DFT results

HSE06 on r2SCAN geometries run on a-In–Ga–Zn–O with cation ratio In:Ga:Zn = 1:2:1, O atom (neighbours Ga at 1.80 Å (which has 3 O), Zn at 1.94 Å (4 O), In at 2.17 Å (6 O); 2.84 Å from the defect) at an O vacancy (charge +1; the missing O was bonded to 3 Ga; nearest metals Ga at 1.8 Å, Ga at 1.8 Å, Ga at 2.4 Å, Ga at 3.3 Å and Zn at 3.4 Å) (remark: not checked against measurements; a learned potential made the glass; this form is never the stable one in HSE06) finished: isotropic ¹⁷O hyperfine coupling = -39.6 MHz, principal ¹⁷O hyperfine value (smallest in size) = -26.2 MHz, principal ¹⁷O hyperfine value (middle in size) = -26.6 MHz, principal ¹⁷O hyperfine value (largest in size) = -66.0 MHz
RPBE//r2SCAN+rVV10 run on bare W(110) following chlorine adsorption, 7.1 × 10¹⁴ cm⁻² Cl added, reaction Cl(g) → Cl(surface), 0.85 nm² supercell (remark: r2SCAN+rVV10 missed its lab check) finished: mean reaction energy (from zero up to this coverage) = -3.47 eV